Simulation summary

compound  case  theory  remark  result
(101) surface of α-cristobalite SiO2 with a single-silanol density of 4.9 nm⁻²  surface O atom (bonded to Si, and to Si of the adsorbate; 0.4 Å below the adsorbate-free surface's top heavy atom) beside the adsorbed product of the step O-Si(OEt)3* + H2O → O-Si(OH)(OEt)2* + EtOH (earlier: Si(OEt)4 binds at O-H and loses OEt as EtOH), θ = 0.61 nm⁻²  r2SCAN ΔSCF on r2SCAN+rVV10 geometries  its lab check passed, but had no case like this; the product may have lower forms  O 1s binding energy (referenced to the vacuum level of the adsorbate-free surface, calibrated to one measured line) 538.09 eV; O 1s binding energy shift relative to the substrate peak 0.11 eV; initial-state term of ΔEB(O 1s) relative to the substrate line 0.10 eV; core-hole screening contribution to the O 1s BE shift relative to the substrate signal 0.01 eV
amorphous Al2O3 surface at a coverage of 7.2 OH per nm²  surface O atom (bonded to H and 2 Al; donating an H bond to O; 2.5 Å below the adsorbate-free surface's top heavy atom) beside intact adsorbed Hf(OMe)4, θ = 0.90 nm⁻²  PBEsol ΔSCF on r2SCAN+rVV10 geometries  its lab check passed, but had no case like this; one small patch, and a learned potential made the glass; the surface is metastable, as it has a lower form; partly dissociated, with a bond stretched by over 18%; a bond of the surface opens  O 1s binding energy (referenced to the vacuum level of the adsorbate-free surface, calibrated to one measured line) 537.55 eV; O 1s binding energy shift relative to the substrate peak 1.51 eV
surface-hydroxylated m-HfO2(-111) (2.3 OH_t and 2.3 OH_br per nm²)  surface O atom (bonded to 3 Hf, and to Hf of the adsorbate; 0.9 Å below the adsorbate-free surface's top heavy atom) beside the adsorbed product of the step O-H* + O-HfBr3* → (O)2HfBr2* + HBr (earlier: HfBr4 binds at O-H and loses Br as HBr), θ = 0.76 nm⁻²  HSE06 ΔSCF on r2SCAN+rVV10 geometries  its lab check passed, but had no case like this; the product may have lower forms  O 1s binding energy (referenced to the vacuum level of the adsorbate-free surface, calibrated to one measured line) 535.43 eV; O 1s binding energy shift relative to the substrate peak 0.23 eV
Ir(111), with a quarter layer of O in fcc hollows (2×2)  surface O atom (bonded to Ir, and to C and Al of the adsorbate; 0.9 Å above the adsorbate-free surface's top heavy atom) beside reacted AlHMe2 (split into CH3Al (on Ir and O), H (on Ir) and CH3 (on O)), coverage 0.98 per nm²  r2SCAN ΔSCF on r2SCAN+rVV10 geometries  its lab check passed, but had no case like this; other products may be lower  O 1s BE (vs. EF, one-point calibration to experiment) 531.13 eV
hydroxylated monoclinic ZrO2 (-111) facet with 4.5 μ-OH groups per nm²  surface O atom (bonded to 3 Zr, and to Hf of the adsorbate; 0.9 Å below the adsorbate-free surface's top heavy atom) beside the adsorbed product of the step O-Hf(C5H5)(NMe2)2* + H2O → O-Hf(C5H5)(NMe2)(OH)* + HNMe2 (earlier: HfCp(NMe2)3 binds at O-H and loses NMe2 as HNMe2), θ = 0.75 nm⁻²  PBEsol ΔSCF on r2SCAN+rVV10 geometries  its lab check passed, but had no case like this; the product may have lower forms  O 1s binding energy (referenced to the vacuum level of the adsorbate-free surface, calibrated to one measured line) 534.87 eV; O 1s binding energy shift relative to the substrate peak 0.04 eV
a-SiO2 on a-InGaZnO4 (model 2)  mean line of the regular O atoms inside the amorphous InGaZnO4 in a stack  r2SCAN ΔSCF on HSE06 geometries  one small model of the interface  O 1s BE vs. amorphous InGaZnO4 VBM (calibrated to one measured line) 528.75 eV